Calculated properties

DFT-r2SCAN run on Na₈Mo₂N₄S₃O (P1) (remark: doubtful: the cell and its end members may not have kept one structure) finished: enthalpy of mixing ΔH_mix from the P1̄ end members Na₄MoN₂O₂ and Na₄MoN₂S₂ = 10.65 meV/atom